CaCuBiTe3 in P21/m by PBEsol (remark: doubtful) => electron effective mass 0.29 mₑ
BeZnTe2 in R3m, -1.2% biaxial strain in the (0001) plane by r2SCAN0 => calculated bandgap 3.36 eV
MgSc2GeO6 in R-3, fixed MgY2GeO6 cell by GW (G0W0@HSE06) => calculated direct band gap 6.998 eV
La4YBiO6 in C2/m by PBEsol => crystal density 7.487 g/cc, mean NN distance 2.407 Å, length of lattice vector a 18.08 Å, b lattice parameter 3.658 Å, cell parameter along the c axis 6.778 Å, β (conventional cell) 110.0 degrees